First-principles data

At the DFT-HSE06 level, orthorhombic BaYAgSe3 in Cmcm shows a calculated least direct gap of 2.39 eV.
At the r2SCAN+U+rVV10 level, orthorhombic monocalcium ferrite in Pnma shows a calculated least direct gap of 1.88 eV. Experiment gives CaFe2O4 (Pnma) a band gap of 1.9 eV (orthorhombic).
At the DFT-HSE06 level, orthorhombic SrY2Se4 in Pnma shows a calculated least direct gap of 2.21 eV and a calculated band gap with spin-orbit coupling of 2.13 eV.
According to DFT-HSE06, tetragonal BeZnGe2As4 in I-42m has a calculated least direct gap of 0.72 eV, a calculated band gap with spin-orbit coupling of 0.35 eV, a density of 5.11 g/cm³ and an energy above competing phases of 17 meV/atom.